compound & space group & case & functional & remark & result & experimental value \\
\hline
V₃O₄ (001) surface & #109 & on: cation & r²SCAN+U & - & adsorption energy of CO on a metal or metalloid ion -0.99 eV; adsorption energy of H2O on a metal or metalloid ion -0.84 eV; adsorption energy of CO on a metal or metalloid ion less that of H2O -0.16 eV & - \\
LaBi₃O₆ & #1 & - & r2SCAN & - & theoretical least direct gap 2.51 eV & - \\
KTl3Cl4 & Im-3m & (211) surface & r²SCAN+rVV10 & - & ionization potential 5.72 eV & - \\
TlCuMgCdS4 & I-4 & neutral Cd vacancy & r²SCAN+rVV10 & - & change of the net moment by a vacancy 0.00 μB & - \\
Ni₆RuZn & #187 & - & r2SCAN & - & density 9.56 g/cm³; energy above competing phases 64 meV/atom; cohesive energy 4.46 eV/atom; states at Fermi level 0.87 per eV per atom & - \\
Y4GaTe3 & P2/c & - & PBEsol & - & density 6.09 g/cm³; energy above competing phases 10 meV/atom; states at Fermi level 0.32 per eV per atom & - \\
Lu₂ScSiC & #63 & - & r2SCAN & - & volume 19.1 Å³ per atom & - \\
NiFe₂O₄ (diiron nickel tetraoxide) & #74 & - & HSE06 & - & theoretical least direct gap 2.84 eV & - \\
Hf₂GaGe & #51 & - & r2SCAN & - & bulk modulus 136 GPa & - \\
ZrNiPd₂ & #194 & - & r2SCAN & - & shear modulus 72 GPa; Young's modulus 190 GPa & - \\
SrCa₂SiO₅ & #14 & - & r2SCAN & - & energy of formation -3.26 eV per atom & - \\
GdY2Sc2ZrO8(O2)2 & Cm & - & r2SCAN & the magnetic order is undecided & net moment 0.44 μB per atom & - \\
Y₂TaAlC₂ & #194 & - & r2SCAN & - & bulk modulus 120 GPa & - \\
Nd₂O₂(CO₃) (neodymium dioxymonocarbonate) & #63 & neutral V_Nd center, neodymium-rich environment & r2SCAN & - & defect formation energy 14.63 eV & - \\
SrCaN & #166 & - & vdW-DF-cx & - & barrier to sliding 0.69 meV/Å²; barrier to sliding, at the harder gap if there are two 1.09 meV/Å² & - \\
rock salt scandium(III) nitride & - & - & HSE06 & - & theoretical band gap 0.92 eV & band gap 0.9 eV \\
BaSrPt & #166 & - & vdW-DF-cx & - & energy of formation -0.60 eV per atom & - \\
FeGaAlSe₄ & #82 & - & r2SCAN & - & shear modulus 25 GPa; Young's modulus 62 GPa & - \\
Al₃VO₆ & #11 & ion: H, by: interstitial, directions: 1 & r²SCAN+U (on a learned potential's structures, which DFT didn't relax again where its forces were small, with any size correction from that potential's own relaxations) & - & migration barrier for interstitial H along the easiest path 0.18 eV & - \\
HgF2·H2O & P4/nmm & - & r²SCAN+rVV10 & - & energy of formation -1.33 eV per atom & - \\
CuInUS3 & Cmcm & (010) surface & r²SCAN+rVV10 & - & surface energy 0.32 J/m² & - \\
CrZr₃₁O₁₅N₃₃ & #1 & - & r2SCAN & - & theoretical band gap 0.85 eV & - \\
Sc₂Ga₄O₉ & #165 & - & r2SCAN & - & energy of formation -2.64 eV per atom & - \\
Zr3Se & P42/n & - & r2SCAN & - & volume 20.6 Å³ per atom & - \\
Li₂ScHfN₃ & #160 & - & r²SCANh & - & volume 10.3 Å³ per atom & - \\
ordered Mg₀.₃Zn₀.₇F₂ & #65 & - & r2SCAN & - & net moment 0.00 μB per atom & - \\
Sr₂CaMoO₆ & #14 & - & r2SCAN & - & density 4.91 g/cm³; energy above competing phases -23 meV/atom; cohesive energy 5.76 eV/atom & - \\
TaGa₂Al & #123 & - & r2SCAN & - & net moment 0.00 μB per atom & - \\
Ba₄Sr₃LaO₈ & #139 & - & r²SCAN+rVV10 & - & net moment 0.00 μB per atom & - \\
LaAsO3 & P21/m & - & HSE06 & - & net moment 0.00 μB per atom & - \\
Mg2Al6B2C5 & R-3c & (11-23) surface & r2SCAN & may be polar & surface energy 1.64 J/m² & - \\
MgAl2GeAs4 & I-4 & - & r²SCAN+rVV10 & - & theoretical band gap 0.93 eV & - \\